DFT results

Task: estimate the r2SCAN meta-GGA result for Ta₂NbC₃ (space group Amm2, No. 38).
Answer: electronic density of states near the Fermi level (within about 0.4 eV) 0.714 states/eV per atom and maximum zone-centre vibrational frequency of the computational cell 554.4 cm-1

Task: estimate the HISS result for SnGe₇Pb₄ (space group P3m1, No. 156) (remark: doubtful).
Answer: electronic density of states near the Fermi level (within about 0.4 eV) 0.122 states/eV per atom

Q: What does HISS give for V₆Mo₃Mn₂Cr (space group Cmmm, No. 65)?
A: The electronic density of states near the Fermi level (within about 0.4 eV) is 0.526 states/eV per atom and the energy of mixing ΔE_mix (reference states: V₂MoCr and V₂MoMn, both in space group P4/mmm) is -4.202 meV per atom.

Task: estimate the BEEF-vdW result for Pt₂Cu₃Ni₃ (space group Fmmm, No. 69).
Answer: electronic density of states near the Fermi level (within about 0.4 eV) 1.358 states/eV per atom, degree of spin polarisation around E_F -28.03 %, highest spin magnetic moment among all atomic sites 0.528 Bohr magnetons and energy of mixing ΔE_mix (reference states: PtNi₃ and PtCu₃, both in space group Pm3̄m) 41.73 meV per atom

Q: What does SOGGA give for CaGe (space group Cmcm)?
A: The electronic density of states near the Fermi level (within about 0.4 eV) is 0.436 states/eV per atom.

Q: What does DFT-LDA give for In₂Ga₂N₃As (space group Pm, No. 6)?
A: The electronic density of states near the Fermi level (within about 0.4 eV) is 0.123 states/eV per atom.

Task: estimate the vdW-DF3-opt1 result for W₂V₂Ge₃Si₅ (space group P4mm, No. 99).
Answer: electronic density of states near the Fermi level (within about 0.4 eV) 0.333 states/eV per atom

Task: estimate the r²SCAN+SOC result for TaRu3Al2 (space group P4/mmm).
Answer: electronic density of states near the Fermi level (within about 0.4 eV) 0.376 states/eV per atom